{"formula": "chalcopyrite copper indium disulfide", "case": "(110) face, t_film = 7.9 Å", "xc": "PBE", "surface formation energy [J m-2]": 0.4}
{"formula": "monoclinic Os₄Cd₃Si₃", "sg": "C2/m, monoclinic", "case": "(100) face, t_film = 14.0 Å", "xc": "PET-MAD-S 1.6 (machine-learned potential)", "surface formation energy [J m-2]": 1.3}
{"formula": "orthorhombic Ag₃Sb", "sg": "Pmmn, orthorhombic", "case": "(100) face, t_film = 7.2 Å", "xc": "PBE+D3(BJ)", "remark": "doubtful: it includes the strain energy of another functional's geometry", "surface formation energy [J m-2]": 1.0}
{"formula": "rhombohedral Mg₂Zn₃S₅", "sg": "R3m, rhombohedral", "case": "(112̄0) face, t_film = 3.9 Å", "xc": "WC", "remark": "doubtful: it includes the strain energy of another functional's geometry", "surface formation energy [J m-2]": 0.5}
{"formula": "AuSe", "sg": "C2/m", "case": "(010) surface, 3.7 Å film", "xc": "LDA", "surface formation energy [J m-2]": 0.8}
{"formula": "MnP-type iridium monosilicide", "sg": "Pnma, orthorhombic", "case": "(100) face, t_film = 5.6 Å", "xc": "LDA", "remark": "doubtful: it includes the strain energy of another functional's geometry", "surface formation energy [J m-2]": 3.2}
{"formula": "rocksalt niobium(IV) carbide", "case": "(001) face, t_film = 9.0 Å", "xc": "PBE", "surface formation energy [J m-2]": 1.4, "measured": "NbC (Fm-3m): mean surface energy = 2.35 J/m²"}
{"formula": "chalcopyrite cadmium tin diarsenide", "case": "(110) face, t_film = 6.5 Å", "xc": "PET-OMAD-S (machine-learned potential)", "surface formation energy [J m-2]": 0.5}